Calculated properties

Nb3ReSe8 (Cm), sheet, 2 layers; mBEEF (remark: doubtful: a missing or small moment may come from starting with too little spin, or none); net magnetic moment μ 0.00 μB/atom
Cd2HgSeTe2 (C2), Sb substituting for Te, 1 in 8; PET-MAD-S 1.6 (machine-learned potential); substitution energy E$_{sub}$ 1.04 eV
Ge$_7$S$_2$Se$_3$Te$_2$ (Cm), substitutional bismuth impurity at the tellurium site (site 2 of 2), 1/6 substitution; r²SCAN; a-axis lattice constant 7.914 Å; b 3.916 Å; c-axis lattice parameter 22.57 Å; average distance from the dopant site to its 6 nearest neighbors 3.001 Å; ΔV$_{atom}$/V$_{atom}$ 1.397 %
Ca2Li8As3P (Pm); LMBJ (remark: doubtful); average electron effective mass 0.49 m_0
In$_5$Sn$_2$Bi$_4$ (P2/m), neutral bismuth antisite on the tin site, 33 atoms per supercell; AM05; DOS near E$_F$ (about ±0.4 eV) 0.489 states/eV per atom
SrMg$_2$Y(110) (P4/mmm), t$_{film}$ = 8.4 Å; LDA (remark: doubtful: it includes the strain energy of another functional's geometry); surface formation energy 0.76 J/m2
Cd$_4$Se$_3$Te (Pc), substitutional sulfur impurity at the selenium site (site 1 of 3), 1/12 substitution; HSE06; calculated largest energy gap near the Fermi level 1.415 eV; calculated E$_{gap}$ (HOMO-LUMO) 1.415 eV
In$_3$GaTeSeS$_2$ (Pm); PET-OMAD-S+D3(BJ) (machine-learned potential) (remark: doubtful: it relaxed to a cell whose proportions differ from the given one's by over 8%); cell volume per atom 23.0 Å³ per atom
InGaAlAs3 (C2), neutral In-on-Ga antisite (site 1 of 2), 36-atom cell, from the pure elements; GGA-PBEsol; ΔE$_f$ 0.29 eV
zinc sulfide (ZnS) (Cm), substitutional silicon impurity at the sulfur site (site 4 of 5), 1/20 substitution; r²SCAN (remark: doubtful); net spin magnetisation per cell 0.222 μ_B; maximum atom-resolved spin moment 0.056 μ_B
ScZrN$_2$(11-20) (R-3m), t$_{film}$ = 6.4 Å; HSE12s (remark: doubtful: it includes the strain energy of another functional's geometry); surface formation energy 3.13 J/m2
MnCo$_3$Ga$_4$ (P4/mmm), substitutional iridium impurity at the cobalt site (8-fold site), 1/12 substitution; r²SCAN (remark: doubtful); average distance from the dopant site to its 8 nearest neighbors 2.552 Å
BaMg$_2$Bi$_2$(101) (I4/mmm), t$_{film}$ = 4.4 Å; mBEEF; electron affinity χ 3.17 eV
RuPt$_9$Pd$_2$ (P4/mmm), substitutional gold impurity at the platinum site (site 1 of 4), 1/18 substitution; r²SCAN; DOS near E$_F$ (about ±0.4 eV) 1.353 states/eV per atom
TaSeS (Pm); rev-vdW-DF2; calculated band gap 0.00 eV; vs experimental value: TaSeS (1T, P-3m1): band gap 0 eV (a metal, no gap)
spinel magnesium gallate; SevenNet-l3i5 (machine-learned potential); incompressibility 161 GPa; vs experimental value: bulk modulus 192 GPa (spinel, derived from measured elastic constants)